Calculated properties

SnCdS2 [P6_3mc, hexagonal]
functional: HSE06
computed band gap Eg: 1.4 eV

AuMoZr2 [Fm-3m, cubic], +1% biaxial strain parallel to (001)
functional: HSE06
remark: without LO-TO splitting
highest optical phonon frequency at Γ: 198 1/cm

SrRuTeO6 [P312], -2.4% uniaxial strain along [0001]
functional: HSE06
lowest zone-center optical phonon frequency (negative if imaginary): 128.3 1/cm

ordered In0.5Ga0.5Te [I4/mcm, tetragonal], uniaxially strained by -1% along [100]
functional: Hartree-Fock+SOC
elastic strain energy: 0.185 meV atom⁻¹
uniaxial tensile stress (negative in compression): -0.150 GPa

NiVC [P-62m, hexagonal]
functional: PBEsol
computed band gap Eg: 0.0 eV

Cd2SnSeS3 [Cm]
functional: PBEsol
⟨ε∞⟩: 6.447
n_avg (long-wavelength limit, mean over directions): 2.539

Mg3GeS4 [I-42m, tetragonal], constrained to the Mg3GeSe4 lattice
functional: PBEsol
remark: without LO-TO splitting
highest optical phonon frequency at Γ: 264 1/cm

SrZrSi2O7 [C2], +2% biaxial strain in the (001) plane
functional: r2SCAN
remark: without LO-TO splitting
highest optical phonon frequency at Γ: 968 1/cm